Simulation summary

Compound  System  Theory  Remark  log10 of the ZPE-corrected reverse rate constant in s⁻¹ at 125 °C  log10 of the ZPE-corrected reverse rate constant in s⁻¹ at 400 °C
O vacancy in the near-interface region of SiO2 on strained Si0.75Ge0.25(001) (matched to Si)  5.7 Å into the amorphous SiO2 from interface 1, total charge 0, reaction: Si-Si + HF → Si-F + H-Si  HISS + transition-state theory with a kT/h prefactor  one path at one site in one model; an end point may not be fully relaxed; not checked against measurements  -40.8  -18.6
threefold-coordinated Ga atom with one dangling bond and three N neighbours, near the interface between Al2O3 and Al0.25Ga0.75N(0001)  0.9 Å into the Al0.25Ga0.75N from interface 1, the Ga face, (0001), of Al0.25Ga0.75N against Al2O3, total charge 0, reaction: among the atoms of Ga-F + H2O, a step that breaks Ga-F, O-Al, Al-F and O-H and forms O-H, Al-O and Al-F  r2SCAN+rVV10 + transition-state theory with a kT/h prefactor  one path at one site in one model; a more direct path may be much lower; not checked against measurements  0.3  5.7
O vacancy near the interface of SiO2 on the ±c polar faces of 4H-SiC  5.2 Å into the amorphous SiO2 from interface 1, the Si face, (0001), of 4H-SiC against SiO2, total charge +1, reaction: Si-H-Si → Si-Si + H on a nearby anion  HSE06 + transition-state theory with a kT/h prefactor  one path at one site in one model; the products have a lower arrangement; not checked against measurements  -3.8  3.2
silicon dangling bond back-bonded to three oxygen atoms near the interface of SiO2 with Si0.5Ge0.5(001) coherently strained to Si  3.6 Å into the amorphous SiO2 from interface 2, total charge 0, reaction: Si-H + NH3 → Si-NH2 + H2  RPBE + transition-state theory with a kT/h prefactor  one path at one site in one model; the products have a lower arrangement; not checked against measurements  -6.3  1.8
O vacancy near the interface of SiO2-on-Si(001) (structure model 3)  2.0 Å into the amorphous SiO2 from interface 1, total charge +1, reaction: among the atoms of Si-H-Si, a step that breaks Si-H and forms Si-Si and O-H  HISS + transition-state theory with a kT/h prefactor  one path at one site in one model; a more direct path may be much lower; the products have a lower arrangement; not checked against measurements  -9.1  0.1
regular Si-O bond near the Si4O5N2/Si(001) interface  1.4 Å into the amorphous Si4O5N2 from interface 1, total charge 0, reaction: among the atoms of Si-O + H2, a step that breaks H-H and forms Si-H and O-H  r2SCAN+rVV10 + transition-state theory with a kT/h prefactor  one path at one site in one model; a more direct path may be much lower; the products have a lower arrangement; not checked against measurements  0.1  5.5
O vacancy near the interface of m-HfO2(001) on a-SiO2  0.5 Å into the monoclinic HfO2 from interface 2, total charge +2, reaction: H in the O vacancy + H on a nearby anion → the vacancy + H2  HISS + transition-state theory with a kT/h prefactor  one path at one site in one model; an end point may not be fully relaxed; more than one step, with one saddle converged; not checked against measurements  1.8  6.6
missing O atom near the interface of a HfSiO4 film on Si(001)  7.1 Å into the amorphous HfSiO4 from interface 1, the upper (001) face of Si against HfSiO4, total charge +1, reaction: H in the O vacancy → the vacancy + H on a nearby anion  HISS + transition-state theory with a kT/h prefactor  one path at one site in one model; the products have a lower arrangement; not checked against measurements  7.3  9.8
a Ga dangling bond (backed by three N) near the interface of SiO2 on the polar faces of GaN  0.7 Å into the GaN from interface 1, the Ga face, (0001), of GaN against SiO2, total charge 0, reaction: among the atoms of Ga-H + H′2, a step that breaks Ga-O, Ga-H and H-H and forms Ga-H and H-H  r2SCAN+rVV10 + transition-state theory with a kT/h prefactor  one path at one site in one model; a more direct path may be much lower; the products have a lower arrangement; not checked against measurements  10.6  11.8
a regular Hf-O bond near the interface of orthorhombic Hf0.5Zr0.5O2(100) on amorphous SiO2  0.2 Å into the orthorhombic Hf0.5Zr0.5O2 from interface 1, total charge 0, reaction: among the atoms of Hf-O + HF, a step that breaks Zr-O, Hf-O, Hf-O, Hf-O, Si-O and F-H and forms Zr-O, Hf-O, Hf-O, Si-F and O-H  HSE06 + transition-state theory with a kT/h prefactor  one path at one site in one model; a more direct path may be much lower; an end point may not be fully relaxed; the path dips below its end; not checked against measurements  -5.4  2.3
regular Ge–Ge linkage near the (001) Ge/GeO2 interface (model #2)  0.0 Å into the Ge from interface 1, total charge +1, reaction: Ge-H-Ge → Ge-Ge + H on a nearby anion  HSE06 + transition-state theory with a kT/h prefactor  one path at one site in one model; the products have a lower arrangement; not checked against measurements  -12.3  -1.8
dangling bond on a Ga atom back-bonded to two Sb and one O, near the interface between Al2O3 and GaSb(001) terminated by Ga  0.2 Å into the GaSb from interface 1, the upper cation-terminated (001) face of GaSb against Al2O3, total charge 0, reaction: Ga• + H2O → Ga-OH + H  r2SCAN + transition-state theory with a kT/h prefactor  one path at one site in one model; more than one step, with one saddle converged; the released atom ends up bonded, not free; the products have a lower arrangement; not checked against measurements  2.4  6.9
germanium dangling bond with two Si back-bonds and one Ge back-bond near the SiO2/Si0.25Ge0.75(001) interface, Si0.25Ge0.75 relaxed  0.9 Å into the Si0.25Ge0.75 from interface 1, total charge 0, reaction: Ge-H + H2O → Ge-OH + H2  HISS + transition-state theory with a kT/h prefactor  one path at one site in one model; the products have a lower arrangement; not checked against measurements  -2.1  4.3
a regular In-O bond near the interface of Al2O3 on cation-terminated In0.5Ga0.5As(001)  0.5 Å into the amorphous Al2O3 from interface 1, the upper cation-terminated (001) face of In0.5Ga0.5As against Al2O3, total charge 0, reaction: In-O + H2O → In-OH + H-O  r2SCAN + transition-state theory with a kT/h prefactor  one path at one site in one model; the products have a lower arrangement; not checked against measurements  4.3  8.0
N dangling bond (backed by two Si) near the interface of Si3N4 on Si(001)  1.6 Å into the amorphous Si3N4 from interface 2, total charge -1, reaction: N-H → bare N + H in a nearby bond  HISS + transition-state theory with a kT/h prefactor  one path at one site in one model; the bonds that change differ from those named; the products have a lower arrangement; not checked against measurements  8.4  10.5